DFT results

When a surface Ta atom (bonded to 5 N, and to F of the adsorbate; 0.6 Å below the adsorbate-free surface's top heavy atom; one of 2 alike) beside intact adsorbed BF3 on clean c-TaN(100) with a distorted structure (coverage 0.65 per nm²) is calculated with RPBE ΔSCF on r2SCAN+rVV10 geometries (remark: its lab check passed, but had no case like this; the thin slab distorts; the surface is metastable, as it has a lower form; the slab is probably too thin, so it may be 0.4 eV off; its calibration, in a metal, may not carry over), the Ta 4f7/2 binding energy (referenced to the Fermi level, calibrated to one measured line) is 23.83 eV.